Compound; Space group; Theory; Result
Sr2AuZn; Amm2; r²SCAN; "unscreened plasma energy of free electrons 3.87 eV; least unscreened plasma energy over polarisations 2.95 eV; lowest plasmon 4.25 eV; width of clear window above plasmon 0.00 eV; plasmonic quality −ε1/ε2 at 633 nm 1.3; sunlight absorbed by an opaque piece 33 %"
intermetallic YMg2Ga6; P6/mmm; r²SCAN; "unscreened plasma energy of free electrons 6.57 eV; least unscreened plasma energy over polarisations 6.31 eV; lowest plasmon 14.27 eV; plasmonic quality −ε1/ε2 at 633 nm 0.43; sunlight absorbed by an opaque piece 27 %; daylight through a 10 nm film 13 %"
intermetallic Zr5Ga; Cmmm; r²SCAN; "unscreened plasma energy of free electrons 3.13 eV; least unscreened plasma energy over polarisations 3.05 eV; lowest plasmon 16.45 eV; plasmonic quality −ε1/ε2 at 633 nm 0.23; sunlight absorbed by an opaque piece 37 %; daylight through a 10 nm film 21 %"
Mg3InGa3; C2/m; r²SCAN; "unscreened plasma energy of free electrons 4.47 eV; least unscreened plasma energy over polarisations 3.82 eV; lowest plasmon 12.57 eV; plasmonic quality −ε1/ε2 at 633 nm 0.36; sunlight absorbed by an opaque piece 28 %; daylight through a 10 nm film 10 %"